When the aqueous conversion of [Mg(C2O4)(OH)(H2O)3]⁻ (octahedral, singlet, ligand bound by 2 carboxyl O) to [Mg(C2O4)(OH)(H2O)2]⁻ (trigonal bipyramidal, singlet, ligand bound by 2 carboxyl O) (balanced by liquid water; ligand, in any protonation state: oxalate) is calculated with LC-ωPBE-D3(BJ)/SMD//B3LYP-D4 with no outer waters (remark: not checked against measurements), the standard Gibbs energy difference (products − reactants) at 25 °C is -3.8 kJ/mol. When the aqueous conversion of [Fe(C3H4N2)2(OH)(H2O)3]²⁺ (octahedral, sextet, ligand bound by 2 ring N, protonated at ring N ×2) to [Fe(C3H4N2)2(OH)(H2O)2]²⁺ (trigonal bipyramidal, sextet, ligand bound by 2 ring N, protonated at ring N ×2) (balanced by liquid water; ligand, in any protonation state: pyrazole) is calculated with LC-ωPBE-D3(BJ)/SMD//B3LYP-D4 with no outer waters (remark: not checked against measurements), the standard Gibbs energy difference (products − reactants) at 25 °C is 17.5 kJ/mol. When the aqueous conversion of [Zr(C4H2O4)(OH)2(H2O)2] (octahedral, singlet, ligand bound by 2 carboxyl O) to [Zr(C4H3O4)(OH)3(H2O)2] (octahedral, singlet, ligand bound by 1 carboxyl O, protonated at carboxyl O) (balanced by liquid water; ligand, in any protonation state: maleate) is calculated with ωB97M-V/SMD//B3LYP-D4 with 12 explicit outer waters and a learned potential's vibrations (remark: not checked against measurements; unsure by about 10 kJ/mol), the standard Gibbs energy difference (products − reactants) at 25 °C is 45.0 kJ/mol. We ran r2SCAN-D4/SMD//B3LYP-D4 with no outer waters on the aqueous conversion of [WO2(C6H5O3)(OH)2]⁻ (distorted octahedral, singlet, ligand bound by 1 carbonyl O and 1 phenolic O) to [WO3(C6H5O3)]⁻ (trigonal bipyramidal, singlet, ligand bound by 1 carbonyl O and 1 phenolic O) (balanced by liquid water; ligand, in any protonation state: maltolate) (remark: not checked against measurements) and found that its standard Gibbs energy difference (products − reactants) at 25 °C is 7.3 kJ/mol. When the aqueous conversion of [Hf(C3H6NO3)(OH)3(H2O)] (distorted octahedral, singlet, ligand bound by 1 alcohol O and 1 carboxyl O, protonated at amine N) to [Hf(C3H5NO3)(OH)2(H2O)2] (capped octahedral, singlet, ligand bound by 1 alcohol O, 1 amine N and 1 carboxyl O) (balanced by liquid water; ligand, in any protonation state: L-serinate) is calculated with ωB97M-V/SMD//B3LYP-D4 with no outer waters (remark: not checked against measurements), the standard Gibbs energy difference (products − reactants) at 25 °C is -7.8 kJ/mol. We ran r2SCAN-D4/SMD//B3LYP-D4 with no outer waters on the aqueous conversion of [Ce(C2H5O7P2)(OH)(H2O)4] (dodecahedral, singlet, ligand bound by 3 phosphoryl O, protonated at alcohol O and phosphoryl O) to [Ce(C2H5O7P2)(OH)(H2O)3] (pentagonal bipyramidal, singlet, ligand bound by 3 phosphoryl O, protonated at alcohol O and phosphoryl O) (balanced by liquid water; ligand, in any protonation state: 1-hydroxyethane-1,1-diphosphonate) (remark: not checked against measurements) and found that its standard Gibbs energy difference (products − reactants) at 25 °C is 1.3 kJ/mol. When the aqueous conversion of [Fe(C6H6O7)(H2O)3] (octahedral, quintet, ligand bound by 1 alcohol OH and 2 carboxyl O, protonated at carboxyl O and coordinated alcohol O) to [Fe(C6H6O7)(H2O)2] (trigonal bipyramidal, quintet, ligand bound by 1 alcohol OH and 2 carboxyl O, protonated at carboxyl O and coordinated alcohol O) (balanced by liquid water; ligand, in any protonation state: citrate) is calculated with PBE0-D3(BJ)/SMD//B3LYP-D4 with no outer waters (remark: not checked against measurements), the standard Gibbs energy difference (products − reactants) at 25 °C is 16.0 kJ/mol. We ran ωB97M-V/SMD//B3LYP-D4 with no outer waters on the aqueous conversion of [Co(C7H6N2)(OH)(H2O)3]⁺ (trigonal bipyramidal, quartet, ligand bound by 1 ring N, protonated at ring N) to [Co(C7H6N2)(OH)(H2O)2]⁺ (tetrahedral, quartet, ligand bound by 1 ring N, protonated at ring N) (balanced by liquid water; ligand, in any protonation state: benzimidazole) (remark: not checked against measurements) and found that its standard Gibbs energy difference (products − reactants) at 25 °C is 2.7 kJ/mol. When the aqueous conversion of [TaO(HPO4)(OH)3(H2O)]²⁻ (distorted octahedral, singlet, ligand bound by 1 phosphoryl O, protonated at phosphoryl O) to [TaO(HPO4)(OH)3]²⁻ (octahedral, singlet, ligand bound by 2 phosphoryl O, protonated at phosphoryl O) (balanced by liquid water; ligand, in any protonation state: phosphate) is calculated with LC-ωPBE-D3(BJ)/SMD//B3LYP-D4 with no outer waters (remark: not checked against measurements), the standard Gibbs energy difference (products − reactants) at 25 °C is 5.7 kJ/mol. When the aqueous conversion of [LaF2(OH)(H2O)5] (distorted square antiprismatic, singlet) to [LaF2(OH)(H2O)3] (octahedral, singlet) (equation balanced using liquid H2O) is calculated with ωB97M-V/SMD//B3LYP-D4 with no outer waters (remark: not checked against measurements), the standard Gibbs energy difference (products − reactants) at 25 °C is -22.1 kJ/mol. When the aqueous conversion of [Fe(NO3)(OH)(H2O)4] (octahedral, quintet, ligand bound by 1 O) to [Fe(NO3)(OH)(H2O)3] (octahedral, quintet, ligand bound by 2 O) (balanced by liquid water; ligand, in any protonation state: nitrate) is calculated with PBE0-D3(BJ)/SMD//B3LYP-D4 with no outer waters (remark: not checked against measurements), the standard Gibbs energy difference (products − reactants) at 25 °C is -10.4 kJ/mol. When the aqueous conversion of [LaBr(H2O)7]²⁺ (square antiprismatic, singlet) to [LaBr(H2O)6]²⁺ (capped octahedral, singlet) (balanced by liquid water) is calculated with ωB97M-V/SMD//B3LYP-D4 with no outer waters (remark: not checked against measurements), the standard Gibbs energy difference (products − reactants) at 25 °C is 5.0 kJ/mol. We ran LC-ωPBE-D3(BJ)/SMD//B3LYP-D4 with no outer waters on the aqueous conversion of [MoO(C6H5O7)(H2O)2] (distorted octahedral, doublet, ligand bound by 1 alcohol O and 2 carboxyl O, protonated at carboxyl O) to [MoO(C6H6O7)(OH)(H2O)] (octahedral, doublet, ligand bound by 1 alcohol OH and 2 carboxyl O, protonated at carboxyl O and coordinated alcohol O) (balanced by liquid water; ligand, in any protonation state: citrate) (remark: not checked against measurements) and found that its standard Gibbs energy difference (products − reactants) at 25 °C is -2.8 kJ/mol. We ran r2SCAN-D4/SMD//B3LYP-D4 with no outer waters on the aqueous conversion of [V(C2O4)(H2O)4]⁺ (octahedral, triplet, ligand bound by 2 carboxyl O) to [V(C2O4)(H2O)5]⁺ (capped trigonal prismatic, triplet, ligand bound by 2 carboxyl O) (balanced by liquid water; ligand, in any protonation state: oxalate) (remark: not checked against measurements) and found that its standard Gibbs energy difference (products − reactants) at 25 °C is 13.2 kJ/mol. When the aqueous conversion of [Co(C2H8N2)3]²⁺ (octahedral, quartet, ligand bound by 6 amine N) to [Co(C2H8N2)3(H2O)]²⁺ (octahedral, quartet, ligand bound by 5 amine N) (balanced by liquid water; ligand, in any protonation state: ethylenediamine) is calculated with LC-ωPBE-D3(BJ)/SMD//B3LYP-D4 with no outer waters (remark: not checked against measurements), the standard Gibbs energy difference (products − reactants) at 25 °C is 37.6 kJ/mol. When the aqueous conversion of [Mn(C2H3O2)2(H2O)3] (distorted octahedral, sextet, ligand bound by 3 carboxyl O) to [Mn(C2H3O2)2(H2O)4] (octahedral, sextet, ligand bound by 2 carboxyl O) (balanced by liquid water; ligand, in any protonation state: acetate) is calculated with PBE0-D3(BJ)/SMD//B3LYP-D4 with no outer waters (remark: not checked against measurements), the standard Gibbs energy difference (products − reactants) at 25 °C is 4.8 kJ/mol. When the aqueous conversion of [Sn(CH2N5)(OH)(H2O)2] (distorted seesaw, singlet, ligand bound by 1 ring N) to [Sn(CH2N5)(OH)(H2O)] (trigonal pyramidal, singlet, ligand bound by 1 ring N) (balanced by liquid water; ligand, in any protonation state: 5-aminotetrazolate) is calculated with LC-ωPBE-D3(BJ)/SMD//B3LYP-D4 with no outer waters (remark: not checked against measurements), the standard Gibbs energy difference (products − reactants) at 25 °C is -6.3 kJ/mol. When the aqueous conversion of [Pt(CH2N5)2(H2O)2] (square planar, singlet, ligand bound by 2 ring N) to [Pt(CH2N5)(CH3N5)(OH)(H2O)] (square planar, singlet, ligand bound by 2 ring N, protonated at ring N) (balanced by liquid water; ligand, in any protonation state: 5-aminotetrazolate) is calculated with ωB97M-V/SMD//B3LYP-D4 with no outer waters (remark: not checked against measurements), the standard Gibbs energy difference (products − reactants) at 25 °C is -4.5 kJ/mol. We ran LC-ωPBE-D3(BJ)/SMD//B3LYP-D4 with no outer waters on the aqueous conversion of [Ti(HPO4)2(OH)2(H2O)]²⁻ (distorted octahedral, singlet, ligand bound by 3 phosphoryl O, protonated at phosphoryl O ×2) to [Ti(HPO4)2(OH)2]²⁻ (octahedral, singlet, ligand bound by 4 phosphoryl O, protonated at phosphoryl O ×2) (balanced by liquid water; ligand, in any protonation state: phosphate) (remark: not checked against measurements) and found that its standard Gibbs energy difference (products − reactants) at 25 °C is -12.0 kJ/mol. When the aqueous conversion of [Zn(NO3)3(H2O)3]⁻ (octahedral, singlet, ligand bound by 3 O) to [Zn(NO3)3(H2O)2]⁻ (octahedral, singlet, ligand bound by 4 O) (balanced by liquid water; ligand, in any protonation state: nitrate) is calculated with PBE0-D3(BJ)/SMD//B3LYP-D4 with no outer waters (remark: not checked against measurements), the standard Gibbs energy difference (products − reactants) at 25 °C is -2.0 kJ/mol. When the aqueous conversion of [Zn(C5H7NO4)(H2O)3] (trigonal bipyramidal, singlet, ligand bound by 1 amine N and 1 carboxyl O) to [Zn(C5H7NO4)(H2O)] (tetrahedral, singlet, ligand bound by 1 amine N and 2 carboxyl O) (balanced by liquid water; ligand, in any protonation state: L-glutamate) is calculated with r2SCAN-D4/SMD//B3LYP-D4 with no outer waters (remark: not checked against measurements), the standard Gibbs energy difference (products − reactants) at 25 °C is 5.3 kJ/mol. When the aqueous conversion of [Fe(C2H5O7P2)(H2O)4]⁻ (octahedral, quintet, ligand bound by 2 phosphoryl O, protonated at alcohol O and phosphoryl O) to [Fe(C2H5O7P2)(H2O)3]⁻ (trigonal bipyramidal, quintet, ligand bound by 2 phosphoryl O, protonated at alcohol O and phosphoryl O) (balanced by liquid water; ligand, in any protonation state: 1-hydroxyethane-1,1-diphosphonate) is calculated with PBE0-D3(BJ)/SMD//B3LYP-D4 with no outer waters (remark: not checked against measurements), the standard Gibbs energy difference (products − reactants) at 25 °C is 14.5 kJ/mol. When the aqueous conversion of [CoBr2(H2O)4] (octahedral, quartet) to [CoBr2(H2O)3] (trigonal bipyramidal, quartet) (equation balanced using liquid H2O) is calculated with LC-ωPBE-D3(BJ)/SMD//B3LYP-D4 with no outer waters (remark: not checked against measurements), the standard Gibbs energy difference (products − reactants) at 25 °C is -6.3 kJ/mol. We ran LC-ωPBE-D3(BJ)/SMD//B3LYP-D4 with no outer waters on the aqueous conversion of [TeO3]²⁻ (trigonal pyramidal, singlet) to [TeO2(OH)2]²⁻ (seesaw, singlet) (equation balanced using liquid H2O) (remark: not checked against measurements) and found that its standard Gibbs energy difference (products − reactants) at 25 °C is 15.5 kJ/mol.